Calculated properties

the reaction HfCp2NCl* → HfCp2N* + Cl* on Hf/N-terminated HfN(100) was studied in harmonic transition-state theory on optB88-vdW//rev-vdW-DF2 (remark: the same calculation in rev-vdW-DF2 missed its lab check on barriers; an adsorbate's ring lies on the surface, and has nearly left its metal), where its log10 k$_b$ (s⁻¹ per site, unit coverages) at 300 °C equals 0.8.